Simulation summary

Formula	Symmetry	System	Functional	Remark	Result
HfTa₃Rh₄	Cm	(001) biaxial strain, ε = +0.8%	DFT-PBEsol	-	longest Rh bond length in the first coordination shell 3.241 Å; (001) out-of-plane strain -0.661 %
AgCNSe	Pnnm	-	DFT-HSE06	-	heat of formation 0.2 eV atom⁻¹
Nb₂GaC	R3̄m	-	RPA@r2SCAN	-	ΔE (vs. R3m phase) 75.98 meV/atom
BaGa3Al	I4mm	-	PET-OMAD-S (machine-learned potential)	-	lowest zone-center optical phonon frequency (negative if imaginary) 50.24 cm^-1
Ag₃SnF₇	Cm	under 8 GPa pressure	DFT-HSE06	-	calculated direct gap Eg,dir 2.438 eV
ordered Ge₀.₁₂₅Si₀.₈₇₅	P4̄m2	-	DFT-r2SCAN	-	lowest zone-center optical phonon frequency (negative if imaginary) 104.5 cm^-1; lattice thermal conductivity at 300 K, averaged over x, y and z 70.16 W/m-K; lattice thermal conductivity perpendicular to the c axis at 300 K 78.79 W/m-K; c-axis lattice thermal conductivity at 300 K 52.90 W/m-K; directionally averaged lattice thermal conductivity at 300 K without isotope scattering 77.66 W/m-K
AgMgAsS₄	I4̄	-	DFT-PBEsol	-	calculated direct gap Eg,dir 1.732 eV
Ir₆Zn₃ZrAl₂	Immm	(100) biaxial strain, ε = +0.75%	DFT-HSE06	-	D(E) averaged from about 0.4 eV below to about 0.4 eV above EF 0.177 states/eV per atom; E(ε) − E(0) 2.130 meV/atom; mean in-plane stress (negative in compression) 3.136 GPa
NiCuAg3	Cm	-	DFT-r2SCAN	-	cell parameter a 8.672 Å; b-axis length 3.876 Å; unit cell dimension c 6.078 Å; density 10.06 g cm⁻³; average nearest-neighbor distance 2.677 Å; conventional unit-cell parameter β 133.9 °
NiCu₂	I4/mmm	uniaxial strain ε = -0.8% along [110]	optPBE-vdW	-	calculated electronic band gap 0.0 eV
TlSe-type In₀.₅Ga₀.₅Te	-	(110) biaxial strain, ε = +2%	LAK	-	calculated direct gap Eg,dir 0.321 eV
cubic BaZrO₃	Pm3̄m	uniaxial ε_[001] = +2%, ε⊥ = 0	DFT-PBEsol	-	E(ε) − E(0) 5.154 meV/atom; axial stress under uniaxial loading (tensile positive) 5.849 GPa
Mg₂Al₂S₂Se₃	P3̄m1	uniaxial strain ε = -4.5% along [11̄00]	rVV10	-	calculated direct gap Eg,dir 1.028 eV
AuNi₃	Pm3̄m	-	r2SCAN+SOC	-	D(E) averaged from about 0.2 eV below to about 0.2 eV above EF 1.383 states/eV per atom; maximum spin magnetic moment on a single atom 0.667 μ_B; largest magnitude of the atomic orbital moment μL 0.039 μ_B
Ca₂NCl	R3̄m	-	LAK	-	calculated electronic band gap 2.8 eV
La₂AgIn₃	P3m1	under 1.5 GPa pressure	MACE-MPA-0 (machine-learned potential)	-	lowest zone-center optical phonon frequency (negative if imaginary) 65.84 cm^-1
ZrTaTiSi₆	P2	-	PET-OMAD-S (machine-learned potential)	without LO-TO splitting	highest-frequency Γ mode without LO–TO splitting 377 cm^-1
GeO₂	I4₁/amd	-	DFT (LDA)	-	lowest zone-center optical phonon frequency (negative if imaginary) 195.2 cm^-1
TiWNi₂Zn₂	P3̄m1	-	DFT-PBEsol	-	c33 359.3 GPa; c44 55.12 GPa; isotropically averaged Drude plasma energy 3.644 eV; unscreened plasma energy in the basal plane 2.979 eV; intraband plasma energy for polarisation parallel to the c axis 4.701 eV; directionally averaged resistivity–mean free path product 15.17 10⁻¹⁶ Ω m²
FeB-type HfSi	-	-	DFT-PBEsol	-	e-ph coupling constant 0.141; conduction-electron mean free path at 300 K 17.95 nm
WMoRu₃Ag₃	Amm2	-	DFT-r2SCAN	-	heat of formation 0.4 eV atom⁻¹
ordered Mg₀.₆Hg₀.₄Se₀.₆Te₀.₄	Cm	-	DFT-PBEsol	-	lowest zone-center optical phonon frequency (negative if imaginary) 20.83 cm^-1
In₂AsAlSb₄	Pm	-	DFT-r2SCAN	-	mean bond length between the As site and its 4 nearest neighbours 2.833 Å
KSr₃Zn₂	P4mm	-	SevenNet-0 (machine-learned potential)	-	lowest zone-center optical phonon frequency (negative if imaginary) 21.72 cm^-1